Within r²SCAN+rVV10, a 2-atom Nb cluster on Ru(0001) (lowest form found, unreacted with the surface) (remark: this method missed its lab check) is found to have a −E$_{form}$ per atom of the adsorbed cluster, relative to isolated adatoms (positive = stable) of -0.10 eV, a reaction energy for cluster(N) → cluster(N−1) + isolated adatom, all adsorbed of -0.21 eV, a formation energy per atom with respect to bulk metal of 0.00 eV and a mean adsorption energy per atom relative to free atoms (positive = exothermic) of 6.76 eV.

Within HSE06//r²SCAN+rVV10, the AlN(0001) surface with 3/4 ML NH$_{2}$ and 1/4 ML NH$_{3}$ atop Al, after substitution of Br for 9.0 NH$_{2}$ per nm² (in-plane supercell area: 1.00 nm2) (remark: a rebuilt layer, which a real surface needn't reach; the polar slab has an unscreened field) is found to have a valence band edge of the top half of the slab, referenced to the vacuum level of -8.02 eV and an E$_{LUMO}$ − E$_{vac}$ for the upper half of the slab of -3.11 eV.

Within LC-ωPBE-D3(BJ)/SMD//B3LYP-D4, the aqueous oxidation of the Ge-Si bond of Ge(OSiH3)(SiH3)2-SiH3 (a cluster model of SiGe under its native oxide) by HO2⁻ (3 further explicit waters, etchant at 1 mol/L, multistep oxidation) (remark: this method missed its lab check; no saddle was found, so a constrained structure stands in for it) is found to have a G$_{rel}$ of the 1st TS (forming Ge–O bond, 25 °C, zero at separated reactants) of 20.6 kJ/mol.

Within B3LYP-D4/C-PCM, the third transition state in the aqueous cleavage of the Si-Si bond of Si(OH)-Si across the dimer of a nine-atom cage cut from Si(100) and capped with H (a cluster model of silicon) by HF2⁻ (3 further explicit waters, etchant at 1 mol/L, associative path; at this point: H transfer) is found to have a Si–Si distance to the leaving group of 3.943 Å and an imaginary frequency magnitude of 945 cm-1.

Si(CH$_{3}$)$_{2}$(OH)–OSiH$_{3}$ + H$_{3}$PO$_{4}$ (aqueous Si–O cleavage, low-k organosilicate cluster model) (3 additional explicit H₂O, etchant at 1 mol L⁻¹, alternative pathway (associative) rather than the lowest found) was studied in r²SCAN-D4/SMD//B3LYP-D4 (remark: this method missed its lab check), where its Gibbs free energy barrier at 25 °C (largest rise from the reactants or any preceding minimum) equals 104.3 kJ/mol.

Within HISS, As on Si's site next to a vacancy of O in α-quartz SiO2 (space group P3221) (net spin 0 μB at charge +1 and 1 μB at charge 0, in a metastable form at charge +1) (remark: such values missed their lab check) is found to have an emission bandwidth at 0 K for electron capture by a center of charge +1 of 0.59 eV and a full width at half maximum of the emission band at 0 K for hole capture at charge 0 of 0.59 eV.

gaseous AlH2(NH3) (name: amminedihydridoaluminium) was studied in ωB97X-D3(BJ), where its net atomic charge of aluminum in the Hirshfeld scheme equals 0.08 e, its charge from Hirshfeld population analysis on each terminal H bound to the central Al equals -0.19 e, its stockholder (Hirshfeld) charge on the ammine group equals 0.30 e, its Hirshfeld N$_{α}$ − N$_{β}$ for the Al atom equals 0.83, its Hirshfeld N$_{α}$ − N$_{β}$ for each terminal H on the central Al equals 0.06 and its integrated Hirshfeld spin density on the NH₃ ligand equals 0.06.

Within HSE06 ΔSCF on r²SCAN geometries, a Zn atom (neighbours O at 1.94, 1.98 and 2.11 Å; H at 1.63 Å; nearest metal Ga at 3.00 Å; 1.63 Å from the defect) at an O vacancy holding one H (charge -1; as H on metal; the missing O was bonded to 1 In, 1 Ga and 2 Zn; nearest metals Ga at 1.5 Å, Zn at 1.9 Å, Zn at 2.6 Å, In at 2.7 Å and Ga at 3.6 Å) in a-In–Ga–Zn–O with cation ratio In:Ga:Zn = 1:3:2 (remark: not checked against measurements; a learned potential made the glass; it may ionize in a larger cell; metals trap two of the electrons, and in HSE06 such forms are almost never as stable as charge +1; without the cell's charged background, about 0.2 eV higher per unit of positive charge) is found to have a Zn 2p binding energy relative to the average for zinc in the defect-free film of 0.08 eV.

Within r²SCAN on r²SCAN+rVV10 geometries, a C atom (bonded to 3 H and N; one of 8 alike) of intact adsorbed Hf(NMe2)4 on bare a-InGaZnO$_{4}$ (at a coverage of 0.86/nm²) (remark: one small patch, and a learned potential made the glass; partly dissociated, with a bond stretched by over 18%) is found to have an atoms-in-molecules (AIM) charge on C in the ground state of 0.41 e, a q$_{Bader}$(C) with the core hole (hole charge included) of -0.73 e, a change in adsorbate Bader electron population from the ground state to the core-hole state (overestimates electron transfer) of 0.20 and an initial-state C 1s CLS range over like atoms (max − min) of 0.67 eV.

A Ga atom (in GaHO; bonded to O, and to 4 O of the surface) of the adsorbed product of the step (O)2GaEt* + H2O → (O)2Ga(OH)* + C2H6 (earlier: GaEt3 binds at O-H and loses Et as C2H6, then the grafted group loses Et as C2H6 to another O-H) on β-phase Ga$_{2}$O$_{3}$ (010) facet with a hydroxyl layer of 5.8 terminally bound and 5.8 bridge-bonded OH per nm² (at a coverage of 0.73/nm²) was studied in r²SCAN ΔSCF on r²SCAN+rVV10 geometries (remark: its lab check passed, but had no case like this; its calibration, in a metal, may not carry over; the product may have lower forms), where its E$_{B}$(Ga 2p3/2) (adsorbate-free surface E$_{vac}$ = 0, calibrated to one experimental line) equals 1122.44 eV.

The reaction Cl* + SiH4 → H* + SiH3Cl on Cl-covered Si$_{0.5}$Ge$_{0.5}$(100)-(2×1) in which both atoms of every dimer carry one Cl each (1.22 nm² supercell, gas pressure 10 Pa) was studied in transition-state theory on r²SCAN+rVV10 (remark: this method missed its lab check on sticking probabilities; one random arrangement of the alloy), where its Arrhenius activation energy at 250 °C, relative to the adsorbed state equals 1.30 eV, its log10 A (s⁻¹), reaction from the adsorbed state, 250 °C equals 10.6, its log10 of the first-order rate constant for reaction of the adsorbed species, in s⁻¹, at 250 °C equals -2.0, its log10 of the back-reaction rate constant in s⁻¹ at 250 °C equals -0.6 and its log10 of the probability of reaction per gas-surface collision at 250 °C equals -14.8.

the gas-phase reaction Ge(OiPr)4 + H2S → Ge(OiPr)3(SH) + iPrOH was studied in r²SCAN-D4//PBE0-D3(BJ) (remark: not checked against measurements; the barrier from the reactants' complex may be much higher), where its single-step enthalpy of the transition state relative to separated reactants at 298 K equals 52.8 kJ/mol.

Within HSE06+rVV10 on r²SCAN+rVV10 geometries, Sn single atom on divacancy-defective freestanding h-BN monolayer (remark: the same calculation in r2SCAN+rVV10 missed its lab check) is found to have an E$_{ads}$ at the most favorable site, referenced to the isolated atom, positive for binding of 7.05 eV, a transition-state energy for penetration relative to the free atom of -5.92 eV, a most favorable site energy, adatom on the perfect sheet as reference of -6.52 eV and an energy change from an adatom on the pristine sheet to the transition state for crossing the sheet of -5.38 eV.

Within RPBE//rev-vdW-DF2, the reaction Ni(CH2CHCH2)(Cp)* → Ni(CH2CHCH2)* + (Cp)* on Si-terminated NiSi2(111) (remark: this method puts whole depositions too far uphill) is found to have a reaction energy relative to isolated adsorbed species, without coadsorbate interactions of -1.20 eV.

Within HSE06, a Si dangling bond (backed by three O) with added O near the interface of SiO2 on Si(001) (3.1 Å deep in a-SiO$_{2}$, measured from interface 1) (remark: one site in one model; the site was built around H, so may be tight; a lower structure may be missing; the defect moves or rebonds away from this site; not checked against measurements) is found to have a binding energy of O relative to a free O atom (positive if bound), charge state -1 before and after binding of 7.49 eV, an O binding energy with respect to the isolated atom, Fermi energy at the valence-band edge of Si (positive if binding is favourable) of 5.71 eV, a binding energy E$_{b}$ with respect to a free O atom (E$_{F}$ at Si mid-gap, E$_{b}$ > 0 if bound) of 6.53 eV and a binding energy relative to an isolated O atom with the Fermi level at the Si conduction band minimum (positive = bound) of 7.10 eV.

Within r²SCAN, an O atom (neighbours Zn at 2.03 Å (which has 4 O), In at 2.12 Å (6 O), Zn at 2.16 Å (5 O), In at 2.20 Å (5 O); H at 2.27 Å; 2.27 Å from the defect) at interstitial H (charge 0; as H on metal; nearest metals Zn at 1.8 Å, Zn at 1.9 Å, In at 2.1 Å, Zn at 2.1 Å and In at 3.2 Å) in amorphous In-Ga-Zn oxide (In:Ga:Zn = 5:1:6) (remark: a learned potential made the glass; the structure isn't a minimum in HSE06; this form is never the stable one in HSE06) is found to have an A$_{iso}$(¹⁷O) of -30.4 MHz, a smallest-magnitude ¹⁷O A-tensor principal component of -9.6 MHz, a ¹⁷O hyperfine tensor eigenvalue of second-largest magnitude of -9.9 MHz and a ¹⁷O hyperfine principal value (largest in magnitude) of -71.8 MHz.

the gas-phase oxidative addition Mo(CH2CHCH2)Cp(CO) + NH3 → MoH(CH2CHCH2)(NH2)Cp(CO) was studied in PW6B95-D3(BJ)//ωB97X-D3(BJ) (remark: the same calculation in ωB97M-V missed its lab check on transition metals' reaction enthalpies), where its reaction enthalpy ΔH$_{r}$ (298 K) equals 0.7 kJ/mol.

Within rev-vdW-DF2, Mo–acac bond cleavage in Mo(acac)2 adsorbed on Mo(321) yielding surface-bound Mo(acac) and acac fragments (acac: acetylacetonate) (remark: this method puts whole depositions too far uphill) is found to have a reaction energy relative to isolated adsorbed species, without coadsorbate interactions of -0.75 eV.

Within RPBE on r²SCAN+rVV10 geometries, a short-circuited Pt(001)/BaTiO$_{3}$(001)/Pt(001) capacitor with a tetragonal P4mm film (21 cation planes thick, ending in BaO, fcc Pt strained to fit the film, abrupt single-domain model) (remark: the same calculation in r2SCAN+rVV10 missed its lab check; includes any change in the interface's bonding) is found to have a switching-induced shift of the electron injection barrier (P away from minus toward the electrode) of -0.40 eV.

Within r²SCAN, a free-standing 0.75 nm diameter [111] nanowire of CoSi (space group P213) (32 atoms per repeat, as Co16Si16, 300 K, current along the wire, by projection on atomic spheres) (remark: partly reconstructed from the ideal cut; a lower magnetic state may have been missed; magnetic here, unlike the bulk, perhaps spuriously; gapped, so only thermal carriers conduct and the value is very unsure) is found to have a G$_{undercoordinated}$/G$_{total}$ (ballistic) of 89.0 %.

Within r²SCAN+rVV10, monoclinic (P21/c) Hf0.5Zr0.5O2 with Ga on 6.25% of the cation sites and compensating vacancies on 1.56% of the O sites (clamped to the polar phase's (111) plane at +2% biaxial strain, in its own lowest orientation, one quasi-random Hf15Zr15Ga2O63 cell) is found to have a density of 8.077 g/cc and an effective polar phonon frequency of 309 cm-1.

Within harmonic transition-state theory on rev-vdW-DF2, surface decomposition of CH$_{3}$CH$_{2}$C* to CH$_{3}$CHC* + H* on the Si termination of tetragonal-phase MoSi$_{2}$(112) (remark: this method missed its lab check on barriers; the surface itself rearranges) is found to have a log10 of the reverse rate constant in s⁻¹ at 300 °C, per site at unit coverages of 4.7.

Zr-for-Hf substitution in a freestanding 1T-phase HfSe$_{2}$ monolayer was studied in rev-vdW-DF2 (remark: not checked against measurements), where its formation energy when neutral (from hcp Zr and hcp Hf) equals -0.07 eV.

Within LAK on r²SCAN geometries, a Zn atom (bonded to 5 O; 2.62 Å from the defect) at interstitial H (charge -1; as a hydroxyl; nearest metals Zn at 2.3 Å, Zn at 2.6 Å, Zn at 2.6 Å, In at 2.7 Å and Ga at 3.0 Å) in a-In–Ga–Zn–O with cation ratio In:Ga:Zn = 5:1:3 (remark: such values missed their lab check; a learned potential made the glass; it may ionize in a larger cell; metals trap two of the electrons, and in HSE06 such forms are almost never as stable as charge +1) is found to have a zinc-67 quadrupolar coupling C_Q of 16.2 MHz.

Within RPBE ΔSCF on r²SCAN+rVV10 geometries, an I atom (bonded to Zr, and to 3 Cu of the surface; one of 2 alike) of intact adsorbed ZrI4 on clean Cu(111) surface (at a coverage of 1.14/nm²) (remark: not checked against measurements) is found to have a chemical shift of the iodine 3d5/2 binding energy relative to iodine bonded to zirconium in ZrI$_{4}$ vapour, corrected by adding the work function of the adsorbate-free surface of -1.68 eV.

Within transition-state theory on optB88-vdW//r²SCAN+rVV10 (no better than guessing on published processes), the initial uptake of tricarbonyl(trimethylenemethane)ruthenium after the inhibitor 3-hexyne (100 Pa; a full layer wherever it stays) on Mo(110) (clean) vs. a-SiO$_{2}$ (4.1 OH nm⁻²) (precursor partial pressure 10 Pa) (remark: r2SCAN+rVV10 missed its lab check on sticking probabilities; first steps on ideal surfaces, not a film's selectivity; one patch of a glass that a learned potential made; the reference surface relaxed to a lower form; the slab has a lower form; this approach missed its lab check on selectivity; uptake on Mo(110) is rough) is found to have a log10 of the ratio of the uptake rate on Mo(110) to that on SiO$_{2}$ at 150 °C of -16.5.

Within LAK ΔSCF on r²SCAN geometries, an O atom (neighbours Ga at 1.86 Å (which has 5 O), Ga at 1.88 Å (6 O), In at 2.07 Å (4 O); 3.52 Å from the defect) at an O vacancy (charge 0; the missing O was bonded to 1 In and 3 Ga; nearest metals In at 1.5 Å, Ga at 1.6 Å, Ga at 2.7 Å, Ga at 2.7 Å and Ga at 3.1 Å) in amorphous oxide of In and Ga in the atomic ratio 1:1 (remark: not checked against measurements; a learned potential made the glass; includes a lasting rearrangement of the glass) is found to have an O 1s binding energy relative to the average for oxygen in the defect-free film of -0.24 eV.

Cl at the O position in monoclinic ZrO$_{2}$ (lowest-energy configuration for each charge state) was studied in r²SCAN (remark: not checked against measurements), where its (+1/0) donor level above the valence band equals 4.04 eV, its ∂(ε(+1/0) − E$_{VBM}$)/∂P equals 17 meV/GPa and its shift per unit pressure of the (+1/0) trap depth measured from the conduction band edge, E$_{C}$ − E$_{T}$ equals -16 meV/GPa.

Within optB88-vdW//r²SCAN+rVV10, the reaction Hf(NO3)4 → Hf(NO3)3* + NO3* on amorphous WO3 with 4.1 OH per nm² (a model of tungsten's native oxide) (1.46 nm² cell) (remark: r2SCAN+rVV10 missed its lab check on barriers; one patch of a glass that a learned potential made; the saddle covers only part of the step) is found to have a barrier height measured from the adsorbed state of 0.69 eV and a saddle-point energy relative to the isolated reactants of -0.84 eV.

Within PBE0-D3(BJ)//ωB97X-D3(BJ), gaseous NbMe⁻ (quartet, anion of: methylniobium) (remark: a ground state's spin is unsure) is found to have a spin-state splitting E$_{sextet}$ − E$_{quartet}$ (no ZPE) of -0.08 eV.

Within r²SCAN+rVV10, the reaction Si-H + H2S → Si-SH + H2 of one molecule with one Si-H bond in amorphous hydrogenated silicon carbonitride (a-SiCN:H) containing 39 at.% hydrogen (Si$_{36}$N$_{22}$C$_{28}$H$_{54}$ model) (at one 1.49 Å bond picked as typical, with the attacked Si bonded to H at 1.49, N at 1.74, N at 1.75 and C at 1.88 Å, and the leaving H to 1 Si, with the molecule beside it, before it reacts) (remark: the glass is a bond-switching model) is found to have a Si–H distance (attacked atom to leaving atom) of 1.48 Å, a distance between the attacked Si and the S of the molecule of 3.67 Å, a distance between the S of the molecule and the transferred H of 1.34 Å and a distance of the transferred hydrogen atom from the leaving hydrogen atom of 2.16 Å.

2L SnS$_{2}$ with antiparallel AbC-AcB stacking order (P = 1 GPa along the layer normal, ABC notation starting at the bottom, uppercase for anion sites) was studied in HSE06 on r²SCAN+rVV10 geometries (remark: not checked against measurements), where its V$_{top}$ − V$_{bottom}$ (mean electrostatic potential at each layer's atoms) equals 10.9 mV.